Computed values

Task: estimate the rev-vdW-DF2//r2SCAN+rVV10 result for the reaction Mo(cht)(CO)3 → C10H7MoO3* + H* (by C-H scission, on the surface's metal atoms; Mo(cht)(CO)3 = tricarbonyl(cycloheptatriene)molybdenum) at a full inhibitor layer of ethanol (bound by EtOH → C2H5O* + ½ H2; 6.7 per nm²), less one molecule per cell, on bare TiN(100) (1.78 nm² cell) (remark: not checked against measurements).
Answer: transition-state energy (relative to the separated reactants) 2.09 eV, activation barrier (from the adsorbed state) 2.62 eV and shift of the transition-state energy by the inhibitor (inhibited less uninhibited surface, each at its best site) 2.25 eV

Task: estimate the rev-vdW-DF2//r2SCAN+rVV10 result for the reaction [C4H9S]* + Ru(EtCp)2 → EtCp* + [C4H9S]Ru(EtCp) (Ru(EtCp)2 = bis(ethylcyclopentadienyl)ruthenium) at a full inhibitor layer of butanethiol (bound by BuSH → C4H9S* + ½ H2; 5.7 per nm²), less one molecule per cell, on Ru(0001)-(2×2)-O (0.25 ML, hcp sites) (lateral cell area: 1.76 nm²) (remark: not checked against measurements; an inhibitor lifts off the surface, over an unknown barrier; from a constrained structure, not a true saddle; the reference layer relaxed to a lower form).
Answer: transition-state energy (relative to the separated reactants) 4.70 eV and activation barrier (from the adsorbed state) 5.25 eV

Q: What does r2SCAN+rVV10 give for the reaction Ru(acac)2(CO)2 → RuC12H14O6* (in which the surface's O-H bond parts; Ru(acac)2(CO)2 = bis(acetylacetonato)dicarbonylruthenium) on w-CoO(0001) with a bridging OH density of 5.7 × 10¹⁴ cm⁻² (Co native oxide model) (lateral cell area: 1.40 nm²) (remark: this method missed its lab check on barriers)?
A: The transition-state energy (relative to the separated reactants) is -0.10 eV.

Task: estimate the rev-vdW-DF2//r2SCAN+rVV10 result for the reaction O-[C3H9Si]* + Ru(EtCp)2 → O-Ru(EtCp)* + [C3H9Si]EtCp (Ru(EtCp)2 = bis(ethylcyclopentadienyl)ruthenium) at a full inhibitor layer of (dimethylamino)trimethylsilane (bound by SiMe3(NMe2) + H* → SiC3H9* + C2H7N; 3.1 per nm²) on hydroxylated monoclinic HfO2(-111) surface with 2.3 terminal and 2.3 bridging OH groups per nm² (lateral cell area: 1.31 nm²) (remark: not checked against measurements; from a constrained structure, not a true saddle).
Answer: transition-state energy (relative to the separated reactants) 5.45 eV

Task: estimate the rev-vdW-DF2//r2SCAN+rVV10 result for the reaction O-[C3H9Si]* + MoCl5 → O-MoCl4* + [C3H9Si]Cl at a full inhibitor layer of (dimethylamino)trimethylsilane (bound by SiMe3(NMe2) + H* → SiC3H9* + C2H7N; 3.4 per nm²) on OH/H-terminated Si(100)-(2×1) (one of each per dimer, all OH on the same side of the dimer row) (lateral cell area: 1.18 nm²) (remark: not checked against measurements; an electron may have moved between the precursor and the surface; from a constrained structure, not a true saddle).
Answer: transition-state energy (relative to the separated reactants) 3.92 eV and activation barrier (from the adsorbed state) 4.53 eV

Q: What does optB88-vdW//r2SCAN+rVV10 give for the reaction Ru(PhEt)(Et-chd) → Ru(PhEt)* + Et-chd* (Ru(PhEt)(Et-chd) = (1-ethyl-1,4-cyclohexadiene)(ethylbenzene)ruthenium) at a full inhibitor layer of aniline (bound by aniline → C6H6N* + ½ H2; 5.4 per nm²), less one molecule per cell, on Cu(111) (clean surface) (lateral cell area: 1.48 nm²) (remark: not checked against measurements; a surface atom is drawn up, over an unknown barrier; from a constrained structure, not a true saddle; the inhibitors move aside, over an unknown barrier)?
A: The transition-state energy (relative to the separated reactants) is 2.24 eV, the activation barrier (from the adsorbed state) is 3.15 eV and the shift of the transition-state energy by the inhibitor (inhibited less uninhibited surface, each at its best site) is 2.42 eV.

Task: estimate the rev-vdW-DF2//r2SCAN+rVV10 result for the reaction CoCp(CO)2 → Co(C5H5)(CO)* + CO* (CoCp(CO)2 = dicarbonyl(cyclopentadienyl)cobalt) at a full inhibitor layer of aniline (bound by aniline → C6H6N* + ½ H2; 2.0 per nm²), less one molecule per cell, on Co(0001) (clean surface) (lateral cell area: 1.47 nm²) (remark: not checked against measurements; from a constrained structure, not a true saddle).
Answer: transition-state energy (relative to the separated reactants) -2.65 eV, activation barrier (from the adsorbed state) 0.07 eV and shift of the transition-state energy by the inhibitor (inhibited less uninhibited surface, each at its best site) -0.26 eV

Q: What does optB88-vdW//r2SCAN+rVV10 give for the reaction SiH3(NiPr2) → SiH2(NiPr2)* + H* (SiH3(NiPr2) = (diisopropylamino)silane) at a full inhibitor layer of aniline (bound by aniline → C6H6N* + ½ H2; 2.7 per nm²) on bare W(110) (1.48 nm² cell) (remark: not checked against measurements; a higher saddle may lie on the way; an unconfirmed saddle)?
A: The transition-state energy (relative to the separated reactants) is -1.07 eV and the activation barrier (from the adsorbed state) is 0.46 eV.